DFT results

Calculations on the gas-phase silylation SiCl4 + Si2H6 → SiH3SiCl3 + SiH3Cl with ωB97M-V//ωB97X-D3(BJ) (remark: not checked against measurements) yield a reaction enthalpy at 298 K of -1.9 kJ/mol, a Gibbs energy of reaction at 100 °C and 1 bar of -8.5 kJ/mol, a Gibbs energy of reaction at 200 °C and 1 bar of -9.8 kJ/mol, a Gibbs energy of reaction at 300 °C and 1 bar of -10.9 kJ/mol and a Gibbs energy of reaction at 400 °C and 1 bar of -12.0 kJ/mol.
Calculations on the gas-phase oxidative addition Mo(C6H6)(CO)2 + NH3 → MoH(C6H6)(NH2)(CO)2 with r2SCAN-D4//ωB97X-D3(BJ) (remark: the same calculation in ωB97M-V missed its lab check on transition metals' reaction enthalpies) yield a reaction enthalpy at 298 K of -36.9 kJ/mol.
Calculations on the gas-phase reaction CH3CH(CH3)CHC(CH3)CH3 → Hdmpd + H2 (Hdmpd: 2,4-dimethyl-1,3-pentadiene) with CCSD(T)//PBE0-D3(BJ) (remark: not checked against measurements) yield a reaction enthalpy at 298 K of 114.9 kJ/mol.
With CCSD(T)//PBE0-D3(BJ), we obtain for the gas-phase reaction BiH2(tBu) → BiH + isobutane (remark: not checked against measurements; spin-orbit coupling is treated only roughly) a reaction enthalpy at 298 K of -19.3 kJ/mol.
Calculations on the gas-phase reaction Ti(C5Me5)(OMe)3 + H2 → TiH(OMe)3 + C5Me5H with ωB97M-V//PBE0-D3(BJ) (remark: not checked against measurements) yield a reaction enthalpy at 298 K of 139.6 kJ/mol, a Gibbs energy of reaction at 298 K and 1 bar of 115 kJ/mol, a Gibbs energy of reaction at 500 K and 1 bar of 99 kJ/mol and a Gibbs energy of reaction at 700 K and 1 bar of 84 kJ/mol.
With PW6B95-D3(BJ)//ωB97X-D3(BJ), we obtain for the gas-phase oxidative addition RhCl(CO)2 + CH4 → RhH(CH3)Cl(CO)2 (remark: the same calculation in ωB97M-V missed its lab check on transition metals' reaction enthalpies) a reaction enthalpy at 298 K of 61.9 kJ/mol.
With PBE0-D3(BJ), we obtain for the gas-phase reaction HfMe4 + H2O → HfMe3(OH) + CH4 (remark: not checked against measurements) a reaction enthalpy at 298 K of -181.8 kJ/mol and a reaction entropy at 298 K and 1 bar of 5 J/(mol K).
Calculations on the gas-phase oxidative addition Ir(C2H4)Cp + SiH2Cl2 → IrH(SiHCl2)(C2H4)Cp with ωB97M-V//ωB97X-D3(BJ) (remark: this method missed its lab check on transition metals' reaction enthalpies) yield a reaction enthalpy at 298 K of -274.0 kJ/mol, a Gibbs energy of reaction at 100 °C and 1 bar of -205.6 kJ/mol, a Gibbs energy of reaction at 200 °C and 1 bar of -186.6 kJ/mol, a Gibbs energy of reaction at 300 °C and 1 bar of -167.7 kJ/mol and a Gibbs energy of reaction at 400 °C and 1 bar of -148.9 kJ/mol.
Calculations on the gas-phase reaction TaF5 + H2S → TaF4(SH) + HF with ωB97M(2)//PBE0-D3(BJ) (remark: not checked against measurements) yield a reaction enthalpy at 298 K of 64.1 kJ/mol.
With ωB97M(2)//PBE0-D3(BJ), we obtain for the gas-phase reaction Ga(OtBu)3 + NH3 → Ga(NH2)(OtBu)2 + tBuOH (remark: not checked against measurements) a reaction enthalpy at 298 K of 29.9 kJ/mol.
With PW6B95-D3(BJ)//ωB97X-D3(BJ), we obtain for the vapor-phase ligand metathesis of RhH(CO)4 with AlCl3 giving RhCl(CO)4 and AlHCl2 (remark: not checked against measurements) a reaction enthalpy at 298 K of 136.1 kJ/mol.
Calculations on the gas-phase reaction ZrCl3(NMe2) → ZrHCl3 + MeN=CH2 with ωB97M(2)//PBE0-D3(BJ) (remark: not checked against measurements) yield a reaction enthalpy at 298 K of 238.1 kJ/mol.
With ωB97M-V//ωB97X-D3(BJ), we obtain for the vapor-phase ligand metathesis of AlF3 with SiH2Cl2 giving AlClF2 and SiH2ClF (remark: not checked against measurements) a reaction enthalpy at 298 K of -22.2 kJ/mol, a Gibbs energy of reaction at 100 °C and 1 bar of -27.7 kJ/mol, a Gibbs energy of reaction at 200 °C and 1 bar of -29.2 kJ/mol, a Gibbs energy of reaction at 300 °C and 1 bar of -30.7 kJ/mol and a Gibbs energy of reaction at 400 °C and 1 bar of -32.1 kJ/mol.
Calculations on the gas-phase reaction Al(iPr-amd)(C2H5)2 → AlH(iPr-amd)(C2H5) + C2H4 (iPr-amd: N,N'-diisopropylacetamidinate) with ωB97M-V//PBE0-D3(BJ) (remark: this method missed its lab check) yield a reaction enthalpy at 298 K of 123.7 kJ/mol.
With r2SCAN-D4//ωB97X-D3(BJ), we obtain for the gas-phase reaction CoCp(CO)2 + Si(OH)(NH2)3 → Co(OSi(NH2)3)(CO)2 + CpH (second reactant: a molecular model of a silanol on nitride; surface modeled: silicon nitride) (remark: not checked against measurements; the new group bends back onto the metal, which a surface may not allow; a ground state's spin is unsure) a reaction enthalpy at 298 K of 109.6 kJ/mol.
With CCSD(T)//PBE0-D3(BJ), we obtain for the gas-phase reaction ZrH4 + H2S → ZrH3(SH) + H2 (remark: not checked against measurements) a reaction enthalpy at 298 K of -146.4 kJ/mol.
Calculations on the gas-phase reaction Ga(OiPr) → GaH + Me2CO with PBE0-D3(BJ) (remark: not checked against measurements) yield a reaction enthalpy at 298 K of 182.3 kJ/mol and a reaction entropy at 298 K and 1 bar of 143 J/(mol K).
With PBE0-D3(BJ)//ωB97X-D3(BJ), we obtain for the gas-phase addition MoOCl3 + SiH4 → Mo(SiH3)(OH)Cl3 (remark: not checked against measurements) a reaction enthalpy at 298 K of 40.6 kJ/mol.
Calculations on the gas-phase silylation reaction NbI5 + Si2H6 → Nb(SiH3)I4 + SiH3I with PW6B95-D3(BJ)//ωB97X-D3(BJ) (remark: not checked against measurements) yield a reaction enthalpy at 298 K of 7.9 kJ/mol.
Calculations on the gas-phase reaction Al(MeCp)Cl2 → AlCl2 + MeCp with optB88-vdW//PBE0-D3(BJ) (remark: not checked against measurements) yield a reaction enthalpy at 298 K of 294.5 kJ/mol.
With r2SCAN-D4//PBE0-D3(BJ), we obtain for the gas-phase reaction Li(NEtMe) → LiH + MeN=CHMe (remark: not checked against measurements) a reaction enthalpy at 298 K of 137.0 kJ/mol.
With r2SCAN-D4//PBE0-D3(BJ), we obtain for the gas-phase reaction Zn(C2H5)(dmap) → ZnH(C2H5) + CH3N(CH3)CH2C(CH3)O (dmap: 1-dimethylamino-2-propoxide) (remark: not checked against measurements) a reaction enthalpy at 298 K of 151.9 kJ/mol.
Calculations on the gas-phase silylation reaction ZrCl4 + SiH2Cl2 → Zr(SiHCl2)Cl3 + HCl with PBE0-D3(BJ)//ωB97X-D3(BJ) (remark: not checked against measurements) yield a reaction enthalpy at 298 K of 180.3 kJ/mol.
Calculations on the gas-phase reaction MoO2Cl → MoOCl + O with PBE0-D3(BJ) (remark: not checked against measurements) yield a reaction enthalpy at 298 K of 586.6 kJ/mol and a reaction entropy at 298 K and 1 bar of 142 J/(mol K).
With PBE0-D3(BJ), we obtain for the gas-phase reaction Ta(NtBu)(NMe2)3 → Ta(NtBu)H(NMe2)2 + MeN=CH2 (remark: not checked against measurements) a reaction enthalpy at 298 K of 194.5 kJ/mol and a reaction entropy at 298 K and 1 bar of 191 J/(mol K).
With PBE0-D3(BJ)//ωB97X-D3(BJ), we obtain for the vapor-phase ligand metathesis of ScBr3 with AlH(CH3)2 giving ScHBr2 and Al(CH3)2Br (remark: not checked against measurements) a reaction enthalpy at 298 K of 51.3 kJ/mol.
Calculations on the gas-phase reaction CH3CH2OH + Si(O)(OSiH3)2 → Si(OH)(OSiH3)2(OCH2CH3) (second reactant: a molecular model of a silanone, which is an Si=O; surface modeled: silica) with CCSD(T)//ωB97X-D3(BJ) (remark: not checked against measurements) yield a reaction enthalpy at 298 K of -304.6 kJ/mol.
Calculations on the gas-phase reaction WCl5 + SiH4 → WHCl4 + SiH3Cl with r2SCAN-D4//PBE0-D3(BJ) (remark: not checked against measurements; spin-orbit coupling is treated only roughly) yield a reaction enthalpy at 298 K of 12.5 kJ/mol.
Calculations on the gas-phase reaction InMe2(tBu) → InHMe2 + Me2C=CH2 with ωB97M-V//PBE0-D3(BJ) (remark: not checked against measurements) yield a reaction enthalpy at 298 K of 67.5 kJ/mol, a Gibbs energy of reaction at 298 K and 1 bar of 23 kJ/mol, a Gibbs energy of reaction at 500 K and 1 bar of -9 kJ/mol and a Gibbs energy of reaction at 700 K and 1 bar of -41 kJ/mol.
With r2SCAN-D4//ωB97X-D3(BJ), we obtain for the vapor-phase ligand metathesis of In(CH3)3 with SiCl4 giving In(CH3)2Cl and SiCl3CH3 (remark: not checked against measurements) a reaction enthalpy at 298 K of -98.3 kJ/mol.
Calculations on the gas-phase conversion of InCl3 to In(CH3O)Cl2 via protonolysis by CH3OH with release of HCl with ωB97M-V//ωB97X-D3(BJ) yield a reaction enthalpy at 298 K of 80.9 kJ/mol, a Gibbs energy of reaction at 100 °C and 1 bar of 79.5 kJ/mol, a Gibbs energy of reaction at 200 °C and 1 bar of 79.5 kJ/mol, a Gibbs energy of reaction at 300 °C and 1 bar of 79.6 kJ/mol and a Gibbs energy of reaction at 400 °C and 1 bar of 79.6 kJ/mol.
Calculations on the gas-phase reaction OCHNCO → HCO + NCO with RPBE//PBE0-D3(BJ) (remark: not checked against measurements) yield a reaction enthalpy at 298 K of 362.1 kJ/mol.